{"formula": "2H-AlN", "case": "(Ca_Al + Ge_Al) complex, charge +1, spin 1/2, about C1 symmetry, nucleus: Al with 4 N at 1.86 to 1.90 Å, 1.9 Å from the atom with the most spin, the higher in isotropic coupling's size of 2 such", "xc": "DD-PBE0 on HSE06 geometries", "remark": "the isotropic part lacks core polarization", "²⁷Al Fermi contact coupling A_iso [MHz]": -27.5, "²⁷Al anisotropic hyperfine constant b (A∥ = a + 2b) [MHz]": 0.83}
{"formula": "alpha-Al2O3", "sg": "R-3c", "case": "Ca on Al's site next to interstitial Cu, charge +2, spin 1, about C1 symmetry, nucleus: Al with 6 O at 1.80 to 1.99 Å and 1 Cu at 2.27 Å, 2.27 Å from the atom with the most spin", "xc": "DFT-HSE06", "remark": "the isotropic part lacks core polarization", "²⁷Al Fermi contact coupling A_iso [MHz]": -5.88, "²⁷Al anisotropic hyperfine constant b (A∥ = a + 2b) [MHz]": 0.64}